Computed values

Q: What does DD-PBE0 on HSE06 geometries give for a F-on-O substitution adjacent to a Ba-on-Hf substitution ($\mathrm{F_{O}}$–$\mathrm{Ba_{Hf}}$) in m-hafnium(IV) oxide (charge 0, spin 1/2, on the O site with 3 Hf at a mean 2.08 Å, about C1 symmetry, nucleus: O with 3 Hf at 2.00 to 2.88 Å, 1 O at 2.04 Å and 1 Ba at 2.45 Å, 2.04 Å from the atom with the most spin) (remark: this charge is never the stable one)?
A: The isotropic ¹⁷O hyperfine coupling a is -63.7 MHz, the axial ¹⁷O hyperfine coupling b (A∥ = a + 2b) is -72.6 MHz, the quadrupole coupling eQVzz/h of ¹⁷O is -6.35 MHz and the net spin on the atom (in its Voronoi cell) is 0.429 electrons.